Calculated properties

DFT-r2SCAN gives InSi$_{26}$C$_{27}$ (F$\bar{4}$3m, cubic) a largest on-site spin moment of 0.088 μB. SCAN predicts that W substituting for Ti (W$_\text{Ti}$) in hafnium zirconium titanium nitride (Hf$_{2}$ZrTiN$_{4}$) (P2/m, monoclinic) (on 1 of 4 sublattice sites) has a density of electronic states g(E) within roughly 0.4 eV on either side of the Fermi level of 0.346 states/eV per atom. DFT-PBE gives the (11$\bar{2}$0) surface of titanium gallium arsenide (Ti$_{2}$GaAs$_{3}$) (P$\bar{6}$m2, hexagonal) (5.4 Å thick layer) an average distance from each atom to its closest neighbor of 2.511 Å, a slab thickness d between the centres of the outermost atoms of 4.245 Å and a shortest interatomic distance of 2.451 Å. DFT-PBE predicts that the (11$\bar{2}$0) surface of zinc tin nitride (ZnSnN$_{2}$) (R3m, rhombohedral) (8.5 Å thick layer) has an average distance from each atom to its closest neighbor of 2.008 Å, a slab thickness d between the centres of the outermost atoms of 6.954 Å and a shortest interatomic distance of 1.937 Å. DFT-PBE gives hafnium cobalt nickel silicide (HfCoNiSi$_{2}$) (I$\bar{4}$m2, tetragonal) a mean atomic volume of 14 Å3/atom. DFT-r2SCAN gives RbTiPBr2 (P-6m2) a density of electronic states g(E) within roughly 0.2 eV on either side of the Fermi level of 0.241 states/eV per atom. HSE06@PBE predicts that cesium sodium aluminum hydride (Cs$_{2}$NaAlH$_{6}$) (Fm$\bar{3}$m, cubic) has a calculated electronic band gap of 3.3 eV. DFT-r2SCAN gives a 2D sheet of BiSbSeTe$_{2}$ (Pm, monoclinic) (1-layer-thick film) (remark: doubtful) an electron affinity of 4.4 eV.